First-principles data

Formula; System; Theory; Remark; Result
first transition state in the aqueous cleavage of the Sn-O bond of Sn(CH3)2(OH)-OSn(OH)2CH3 (a cluster model of a tin-oxo resist) by HF2⁻; "3 further explicit waters, etchant at 1 mol/L, a path on which the metal first binds the new group; at this point: Sn-F forms and H transfer"; B3LYP-D4/C-PCM; -; "Sn-O distance (bond to the leaving group) 2.022 Å; magnitude of the imaginary frequency 66 cm-1; Sn-F distance (forming bond) 2.892 Å; angle between the forming bond and the bond to the leaving group 73 degrees"
hydroxylated α-Al₂O₃(0001) (15.3 bridging OH/nm²); "Si atom (in Cl2Si; bonded to 2 Cl, and to 3 O of the surface) of the adsorbed product of the step O-H* + O-SiCl3* → (O)2SiCl2* + HCl (earlier: SiCl4 binds at O-H and loses Cl as HCl), areal coverage of 0.73 per square nanometer"; PBEsol ΔSCF on r2SCAN+rVV10 geometries; "not checked against measurements; the product may have lower forms"; core-level Si 2p3/2 binding-energy shift (relative to Si bonded to 4 Cl in gaseous SiCl4) -3.25 eV